Computed values

a dangling bond on an N atom bonded to two Ga and one Al, near Si₃N₄/polar-Al₀.₂₅Ga₀.₇₅N interfaces (1.0 Å into the Al0.25Ga0.75N from interface 2, the N face, (000-1), of Al0.25Ga0.75N against Si3N4, total charge 0, reaction: N• + H2 → N-H + H) was studied in RPBE (remark: one path at one site in one model; the bonds that change differ from those named; the released atom ends up bonded, not free; an end point may not be fully relaxed; not checked against measurements), where its reaction energy from separated reactants to separated products equals 0.86 eV. Within RPBE, a Ge dangling bond (backed by three O) near the interface of GeO2 on Ge(001) (3.7 Å into the amorphous GeO2 from interface 2, total charge 0, reaction: Ge• + HCl → Ge-Cl + H) (remark: one path at one site in one model; the released atom ends up bonded, not free; an end point may not be fully relaxed; not checked against measurements) is found to have a reaction energy from separated reactants to separated products of 1.98 eV. Within RPBE, Si dangling bond back-bonded to two Si and one O near the SiO₂/Si(001) interface (1.2 Å into the Si from interface 1, total charge 0, reaction: Si• + HCl → Si-Cl + H) (remark: one path at one site in one model; the released atom ends up bonded, not free; an end point may not be fully relaxed; not checked against measurements) is found to have a reaction energy from separated reactants to separated products of 0.79 eV. an Si2=N• dangling bond near the Si₃N₄/Si(001) interface (3.0 Å into the amorphous Si3N4 from interface 1, total charge 0, reaction: N• + H2 → N-H + H) was studied in LC-ωPBE (remark: one path at one site in one model; the released atom ends up bonded, not free; an end point may not be fully relaxed; not checked against measurements), where its reaction energy from separated reactants to separated products equals -0.32 eV. a Ga dangling-bond centre with two As and one O neighbours near the interface of Al₂O₃ and cation-terminated In₀.₅Ga₀.₅As(001) (0.5 Å into the In0.5Ga0.5As from interface 2, the lower cation-terminated (001) face of In0.5Ga0.5As against Al2O3, total charge 0, reaction: among the atoms of Ga• + HF, a step that breaks In-As, In-F, Al-O and O-H and forms Ga-F, In-H and Al-F) was studied in RPBE (remark: one path at one site in one model; not checked against measurements), where its reaction energy from separated reactants to separated products equals 1.00 eV. Within RPBE, a Ga dangling bond (backed by two As and one O) near the interface of Al2O3 on Ga-terminated GaAs(001) (0.5 Å into the GaAs from interface 2, the lower cation-terminated (001) face of GaAs against Al2O3, total charge 0, reaction: among the atoms of Ga• + HCl, a step that breaks Ga-As, O-Al, O-Al and O-H and forms Ga-H, Al-O and O-Al) (remark: one path at one site in one model; an end point may not be fully relaxed; may include a change elsewhere in the stack; not checked against measurements) is found to have a reaction energy from separated reactants to separated products of 1.61 eV.